We ran r2SCAN on r2SCAN+rVV10 geometries on a surface Ir atom (bonded to 9 Ir, and to Nb of the adsorbate; 1.3 Å below the adsorbate-free surface's top heavy atom) beside reacted NbCl5 (split into Cl4Nb (on Ir and O) and Cl (on Ir)) on Ir(111) surface with a 1/4 ML (2×2) oxygen overlayer in fcc hollow sites (coverage = 0.98/nm2) (remark: other products may be lower) and found that its initial-state Bader charge of Ir (no core hole) is -0.26 e and its Bader charge on core-ionised Ir, counting the hole's positive charge is -0.40 e.

When Ir_i in amorphous Hf2Si2O5N2 (net charge 0, mean of per-cell minimum-energy sites) is calculated with DFT (r2SCAN) (remark: a learned potential made the glass), the net atomic charge of Ir from Bader analysis is -0.20 e and the spin moment of the whole cell (N↑ − N↓) is 1 μ_B.